the reaction Ru(Me-amd)2(CO)2(g) → Ru(s) + 2 CH3CHNCH3(g) + CH2NH(g) + HCN(g) + 2 CO(g), Me-amd: N,N'-dimethylacetamidinate | ωB97M-V with measured sublimation enthalpies (remark: this method missed its lab check) | reaction enthalpy at 298 K: 3.08 eV
deposition of solid Pt from gaseous Pt(CH3)2(CO)2 and NH3 by Pt(CH3)2(CO)2 + 2 NH3 → Pt + 2 HCN + 2 CO + 5 H2, with all other species gaseous | CCSD(T) with measured sublimation enthalpies | reaction enthalpy at 298 K: 3.81 eV
reaction 4 TiCpCl3(g) + SiHCl3(g) + H2(g) → TiSi(s) + 3 TiCl4(g) + 10 C2H2(g) + 3 HCl(g) | CCSD(T) with measured sublimation enthalpies and rev-vdW-DF2's formation energy of the solid | reaction enthalpy at 298 K: 24.50 eV
reaction Rh(EtCp)(CO)2(g) + 0.4565 (CH3)3CNH2(g) → Rh(s) + 1.196 cyclo[C(CHCH3)CHCHCHCH](g) + 2 HCHO(g) + 0.4565 HCN(g) | ωB97M-V with measured sublimation enthalpies (remark: this method missed its lab check) | reaction enthalpy at 298 K: 3.07 eV
reaction Ti(N(CH3)2)3Cp(g) + [AlCl3]2(g) + 3 H2(g) → TiAl(s) + AlCp(g) + 3/2 HN(CH3)2(g) + 3/2 CH3NCH2(g) + 6 HCl(g) | CCSD(T) with measured sublimation enthalpies and rev-vdW-DF2's formation energy of the solid | reaction enthalpy at 298 K: 11.53 eV
reaction NiCp(NO)(g) + HCHO(g) → Ni(s) + 5/2 C2H2(g) + CO(g) + H2(g) + NO(g) | CCSD(T) with measured sublimation enthalpies | reaction enthalpy at 298 K: 5.37 eV
reaction 1/2 [Cu(iPr-amd)]2(g) + 2 Al(CH3)3(g) → CuAl(s) + Al(iPr-amd)(CH3)2(g) + 1/2 CH2CCH2(g) + 5/2 CH4(g), iPr-amd: N,N'-diisopropylacetamidinate | ωB97M-V with measured sublimation enthalpies and rev-vdW-DF2's formation energy of the solid (remark: this method missed its lab check) | reaction enthalpy at 298 K: -2.54 eV
reaction 1/2 [Al(N(CH3)2)3]2(g) + 1/3 [CuCl]3(g) → Cu(s) + Al(N(CH3)2)2Cl(g) + 1/2 HN(CH3)2(g) + 1/2 CH3NCH2(g) | ωB97M-V with measured sublimation enthalpies (remark: this method missed its lab check) | reaction enthalpy at 298 K: 0.70 eV
reaction NiCp(NO)(g) + 4 SiH2I2(g) → NiSi2(s) + CpH(g) + 2 SiI4(g) + 7/2 H2(g) + NO(g) | CCSD(T) with measured sublimation enthalpies and rev-vdW-DF2's formation energy of the solid | reaction enthalpy at 298 K: -0.73 eV
reaction Co(tmeda)Cl2(g) + 2 AlH3(N(CH3)3)(g) → Co(s) + 2 AlCl(g) + CH3N(CH3)CHCHN(CH3)CH3(g) + 2 N(CH3)3(g) + 4 H2(g), tmeda: tetramethylethylenediamine | ωB97M(2) with measured sublimation enthalpies (remark: the same calculation in ωB97M-V missed its lab check) | reaction enthalpy at 298 K: 3.69 eV
reaction 2 RuCl4(g) + 11 AlH(CH3)2(g) → Ru2Al3(s) + 8 AlH(CH3)Cl(g) + 3/2 H2(g) + 14 CH3(g) | CCSD(T) with measured sublimation enthalpies and rev-vdW-DF2's formation energy of the solid | reaction enthalpy at 298 K: 3.74 eV
formation of solid molybdenum from MoCl5(g) and 5/6 Al(CH3)3(g) with release of 5/6 AlCl3(g) and 5/2 CH3Cl(g) | ωB97M(2) with measured sublimation enthalpies (remark: the same calculation in ωB97M-V missed its lab check) | reaction enthalpy at 298 K: -2.44 eV